MgNiSi in Pnma, (010) surface, 5.9 Å film / HSE06 / density of states within about 0.2 eV of the Fermi level 0.286 states/eV per atom
LaInO(100) in #129, 8.1 Å film / HSE06 (remark: doubtful) / density of states within about 0.2 eV of the Fermi level 0.459 states/eV per atom
Pt4Ag, thin (101)-oriented layer, about 10 Å thick ({531} on the underlying cubic axes) / r²SCAN / density of states within about 0.2 eV of the Fermi level 1.410 states/eV per atom
ScZrIn, thin (100)-oriented layer, about 8 Å thick, with Tl for the outermost In / PBEsol / density of states within about 0.2 eV of the Fermi level 1.161 states/eV per atom
Ta2Co3Cu3 in Cm, (010) surface, 9.0 Å film / HSE06 / density of states within about 0.2 eV of the Fermi level 0.459 states/eV per atom
Ag3Sn(10-10) in #194, 10.3 Å film / v2-sregTM (remark: doubtful) / density of states within about 0.2 eV of the Fermi level 0.410 states/eV per atom
CaZnPb(10-10) in #186, 12.2 Å film / HSE06 / density of states within about 0.2 eV of the Fermi level 0.327 states/eV per atom
Ag2Cu7 in #148 / PBEsol / density of states within about 0.2 eV of the Fermi level 0.298 states/eV per atom / shear modulus (Hill average) 46.66 GPa / Young's modulus (Hill average) 127.0 GPa / elastic constant C11 227.1 GPa / elastic constant C12 122.9 GPa / elastic constant C13 105.3 GPa
CaYZn4 in Immm, (100) surface, 6.6 Å film / HSE06 / density of states within about 0.2 eV of the Fermi level 0.563 states/eV per atom
Y2CuAl3 in Cm / LDA / density of states within about 0.2 eV of the Fermi level 0.689 states/eV per atom
Y2Pt4InAl(10-10) in #164, 11.5 Å film / HSE06 / density of states within about 0.2 eV of the Fermi level 0.409 states/eV per atom
TiMnIrZn(110) in #216, 4.2 Å film / r2SCAN+rVV10 (remark: doubtful) / density of states within about 0.2 eV of the Fermi level 0.724 states/eV per atom / spin polarisation near the Fermi level -39.86 % / largest spin moment on one atom 3.926 μB